According to PBEsol, FrAg3S2 [P-3m1, #164] has a calculated band gap of 1.97 eV.
At the HSE06 level, NbReS3Se [P3m1, #156] shows a calculated band gap of 0.00 eV.
According to PBEsol+D3(BJ), CeCu2Si2 [I4/mmm, #139] has a calculated band gap of 0.00 eV. Experimentally, it has a band gap of 0 eV (a metal, no gap).
At the LDA level, V2In [Cmcm] shows a calculated band gap of 0.00 eV.
According to r2SCANh, Mg4Sn3S7 [Imm2] (at 2 GPa) has a calculated band gap of 0.65 eV.
At the HSE06 level, MgHg4S2Se3 [R3m] (-0.75% biaxial strain in the (0001) plane) shows a calculated band gap of 0.35 eV.
According to v2-sregTM, Sc4In3Te [Cmmm, #65] has a calculated band gap of 0.00 eV.
At the r2SCAN level, Ru4Ir3RhCo2 [C2] shows a calculated band gap of 0.00 eV.
At the PBEsol level, TiCu2Al [P63/mmc, #194] ((0001) plane strained biaxially by +0.75%) shows a calculated band gap of 0.00 eV.
At the mTASK level, Mg2C3 [Pnnm, #58] (at p = 6 GPa) shows a calculated band gap of 2.67 eV.
According to r2SCAN+rVV10, CrMn2I6 [C2/m, #12] ((001) plane strained biaxially by +1%) has a calculated band gap of 0.41 eV.
According to WC, Rh5Sn3 [Cmmm, #65] has a calculated band gap of 0.00 eV.
At the rMS-RPBEl level, IrNi5 [P-62m, #189] ((0001) plane strained biaxially by -0.75%) shows a calculated band gap of 0.00 eV.
According to LAK, LuScSi [I4/mmm, #139] (ε_biax = -3% in the (001) plane, all other strains zero) has a calculated band gap of 0.00 eV.
According to rVV10, C8H4N2S2 [P21/c, #14] (at p = 1.5 GPa) has a calculated band gap of 2.65 eV.
At the LDA level, Sc2FeAl4Si2 [I4/mmm, #139] shows a calculated band gap of 0.00 eV.
At the PBEsol level, MgB2GeO6 [R-3] shows a calculated band gap of 4.48 eV.
According to r2SCAN, Ag3Ni2F7 [I4/mmm, #139] (at p = 16 GPa) has a calculated band gap of 0.93 eV.
According to r2SCAN+rVV10, Au2Se [P-3m1, #164] has a calculated band gap of 0.00 eV.
According to HSE06, SrPdO3 [P63/mmc] has a calculated band gap of 3.17 eV.
At the HSE06@PBE level, scheelite-type NaO4I ((001) plane strained biaxially by +0.5%) shows a calculated band gap of 3.93 eV.
At the HISS level, Co3Pt4Cu5 [P3m1] (-0.75% uniaxial strain along [11-20]) shows a calculated band gap of 0.00 eV.
At the r2SCAN level, Cr3B4 [Immm, #71] (at p = 12 GPa) shows a calculated band gap of 0.00 eV. When Cr3B4 (Immm) at ambient pressure is measured, the band gap is 0 eV (metallic, no gap).
According to v2-sregTM, NbWS2Se2 [Pm, #6] ((001) plane strained biaxially by +1.6%) has a calculated band gap of 0.00 eV.
According to LDA, trigonal Se [P3121, #152] (under uniaxial strain of +4.5% in the [11-20] direction) (remark: doubtful: it relaxed to a cell whose proportions differ from the given one's by over 8%) has a calculated band gap of 0.38 eV. When unstrained Se (P3121) is measured, the band gap is 1.8 eV (0 K).
At the LDA level, NiWSe4 [P2/c, #13] (under uniaxial strain of +0.75% in the [100] direction) shows a calculated band gap of 0.00 eV.
According to HSE06, Co4Ag3 [I4/mmm] has a calculated band gap of 0.00 eV.
At the HSE06 level, Sr2AuSn [Amm2, #38] shows a calculated band gap of 0.00 eV.
At the HSE12 level, Re3Se2Te4 [P-6m2, #187] shows a calculated band gap of 0.00 eV.
According to HSE06, GeSiC [Ima2, #46] has a calculated band gap of 0.00 eV.
At the HSE06 level, K2BaSiSe4 [I-42m, #121] shows a calculated band gap of 3.17 eV.
At the HSE06+D3(BJ) level, Zr2Pt2Se5Te3 [P3m1, #156] ((0001) plane strained biaxially by -1.2%) shows a calculated band gap of 0.00 eV.